First-principles data

Compound  Symmetry  Method  Mixing enthalpy with respect to P3m1 Bi6Te5Se and P3m1 Sb6Te5Se [meV per atom]
trigonal Bi2Sb4Te5Se  P3m1  PBE+D4  7.356